Calculated properties

thermal ALD of TiSi2 on Si-terminated C54-TiSi2(111) from Ti(N(CH3)2)2Cl2, then SiH3CH3, doses: 10 Pa for 2 s then 100 Pa for 10 s, with 5 s purges / a mean-field microkinetic model on rev-vdW-DF2 (worse than guessing on published processes) (remark: this model missed its lab check; growth from the precursor alone may be false; the model has no sink for the precursor's carbon, so any that stays limits growth; saturation is unsure, as dense layers rebuild the surface; no growth of TiSi2, with solid C favoured; that may be false, as this functional puts deposition too far uphill; the precursor alone deposits more if its residues can form a compound; not yet steady) / net Si growth per cycle (300 °C) 0.00 atoms/nm² / net Ti growth per cycle (300 °C) 0.00 atoms/nm²
thermal ALD cycle TaCl₅ → purge → SiH₃Cl → purge for TaSi₂ on the Si-terminated (101̄2) surface of TaSi₂, doses: 10 Pa for 2 s then 100 Pa for 10 s, with 5 s purges / a mean-field microkinetic model on rev-vdW-DF2 (worse than guessing on published processes) (remark: this model missed its lab check; some by-products' volatility is assumed; saturation is unsure, as dense layers rebuild the surface; self-limited growth) / net Si growth per cycle (300 °C) 2.0 atoms/nm² / net Ta growth per cycle (300 °C) 1.0 atoms/nm²
thermal ALD of WSi2 on Si-terminated tetragonal WSi2(112) from WCl6, then SiH2Cl2, doses: 10 Pa for 2 s then 100 Pa for 10 s, with 5 s purges / a mean-field microkinetic model on r²SCAN+rVV10//rev-vdW-DF2 (worse than guessing on published processes) (remark: this model missed its lab check; some by-products' volatility is assumed; saturation is unsure, as dense layers rebuild the surface; no growth of WSi2; that may be false, as this functional puts deposition too far uphill) / net Si growth per cycle (300 °C) 0.00 atoms/nm² / net W growth per cycle (300 °C) 0.00 atoms/nm² / net Si growth per cycle (400 °C) -0.11 atoms/nm² / net W growth per cycle (400 °C) -0.054 atoms/nm²
thermal ALD of TiSi on Si-terminated TiSi(210) (axes b < c < a) from TiCl4, then Si2H6, doses: 10 Pa for 2 s then 100 Pa for 10 s, with 5 s purges / a mean-field microkinetic model on optB88-vdW//rev-vdW-DF2 (worse than guessing on published processes) (remark: this model missed its lab check; some by-products' volatility is assumed; self-limited growth, off the film's composition) / net Si growth per cycle (400 °C) 0.44 atoms/nm² / net Ti growth per cycle (400 °C) 0.22 atoms/nm²